Calculated properties

We ran v2-sregTM on a neutral Cl(Br) center (site 1 of 2) in InClBr2 [C2, monoclinic] (32 atoms/cell) and found that its computed largest energy gap near the Fermi level is 3.086 eV and its computed highest occupied to lowest unoccupied eigenvalue gap is 3.086 eV.
We ran GW (G0W0 from HSE06) on Se substituting for O in O1-NiO2 [P-3m1] (1 in 18) and found that its computed largest energy gap near the Fermi level is 1.714 eV and its computed highest occupied to lowest unoccupied eigenvalue gap is 1.714 eV.
We ran r2SCAN on a Sb(Se) center (6-fold site) in ZnMnBaSe3 [Cmcm, orthorhombic] (1 in every 18 substituted) (remark: not the ground state) and found that its computed largest energy gap near the Fermi level is 0.427 eV and its computed highest occupied to lowest unoccupied eigenvalue gap is 0.076 eV.
We ran HSE06 on Tl2CaBr4 [P-1, triclinic] and found that its computed largest energy gap near the Fermi level is 4.005 eV and its computed highest occupied to lowest unoccupied eigenvalue gap is 4.005 eV.
We ran DSH on P substituting for N (site 1 of 4) in Hf3N2O3 [Cm] (1 in 8) and found that its computed largest energy gap near the Fermi level is 3.895 eV and its computed highest occupied to lowest unoccupied eigenvalue gap is 3.895 eV.
We ran HSE06 on LiCdPSe4 [I-4] and found that its computed largest energy gap near the Fermi level is 2.854 eV and its computed highest occupied to lowest unoccupied eigenvalue gap is 2.854 eV.
We ran HSE06 on a Ge(In) center (site 2 of 5) in Al2In5P7 [P1, triclinic] (1 in every 10 substituted) and found that its computed largest energy gap near the Fermi level is 1.589 eV and its computed highest occupied to lowest unoccupied eigenvalue gap is 0.000 eV.
We ran HSE06 on Cs substituting for Ba in Ba2Sc2O5 [Pbam] (1 in 8) and found that its computed largest energy gap near the Fermi level is 3.392 eV, its computed highest occupied to lowest unoccupied eigenvalue gap is 0.433 eV, its net magnetic moment of the simulation cell (spin only) is 1 Bohr magnetons and its highest spin moment of any atom is 0.369 Bohr magnetons.
We ran r2SCAN on W6Mg12O29N [Cm, monoclinic] and found that its computed largest energy gap near the Fermi level is 2.010 eV and its computed highest occupied to lowest unoccupied eigenvalue gap is 2.010 eV.
When a Li(Sn) center in Sn3BaO4 [P-62c, hexagonal] (1 in every 12 substituted) is calculated with HSE06, the computed largest energy gap near the Fermi level is 2.513 eV and the computed highest occupied to lowest unoccupied eigenvalue gap is 0.000 eV.
When a neutral Sb(Ga) center (site 3 of 5) in ordered Ga0.625Al0.375Sb [Cm, monoclinic] (48 atoms/cell) is calculated with HSE06, the computed largest energy gap near the Fermi level is 0.366 eV, the computed highest occupied to lowest unoccupied eigenvalue gap is 0.158 eV, the net magnetic moment of the simulation cell (spin only) is 0.000 Bohr magnetons and the highest spin moment of any atom is 0.000 Bohr magnetons.
When a C(N) center in Sr4N2HBr [R-3m, rhombohedral] (1 in every 8 substituted) is calculated with DD-r²SCANH (remark: doubtful), the computed largest energy gap near the Fermi level is 2.006 eV.